Calculated properties

HSE06 hybrid DFT gives Al replacing Hf next to F replacing O in baddeleyite-type HfO<sub>2</sub> (remark: the host may rearrange around Al_Hf–F_O(+2); the host may rearrange around Al_Hf(+1)) a binding energy (positive if they attract) (Fermi level at the host's own trapped hole's level) of -0.03 eV.

HSE06 hybrid DFT gives LaCu<sub>2</sub>O<sub>4</sub>(111) surface (space group C2/c, No. 15) (terminated by O over LaO, from the bulk band edges) an ionization energy of 5.75 eV.

r2SCAN meta-GGA gives AgAuP<sub>3</sub>(001) surface (space group C2/m, No. 12) (terminated by half a plane of Ag over P, from the bulk band edges) an ionization energy of 4.88 eV.

r²SCAN+U predicts that NiInGaF<sub>6</sub>(11-20) surface (space group P312, No. 149) (terminated by F over F, from the bulk band edges) has an electron affinity of 2.95 eV.